[HSE06 hybrid DFT] elemental silicon, substitutional tin impurity neighboring a substitutional gallium impurity, charge 0, spin 1/2, about C3v symmetry, nucleus: Si with 3 Si at 2.34 to 2.35 Å and 1 Sn at 2.53 Å, 2.53 Å from the atom with the most spin, mean of 3 alike (remark: probably depends on the cell's size; the isotropic part lacks core polarization): ²⁹Si a_iso = 2.75 MHz, axial component b of the ²⁹Si hyperfine tensor (A∥ = a + 2b) = -3.67 MHz